Calculated properties

Calculations on Al2S2Te in #109 with DFT-LDA yield a harmonic average of the effective mass of holes over crystal directions of 1.569 m₀.
Calculations on Al3PN2 in #36 (-4.5% strain applied along the [001] axis) with DFT-LDA (remark: doubtful) yield a harmonic average of the effective mass of holes over crystal directions of 0.911 m₀.